| Formula | Space group | Case | Method | Result |
|---|---|---|---|---|
| AgCu2Ga2 | P4/mbm | Pt substituting for Cu, 1 in 12 | r2SCAN | substitution energy -1.33 eV |
| Pt₄La₄Sr | - | (100) surface slab, thickness ≈ 10 Å, indices referred to the ordered cell, Y substituted for the outermost La | v2-sregTM | N(E) within ~0.2 eV of E_F 0.677 states/eV per atom |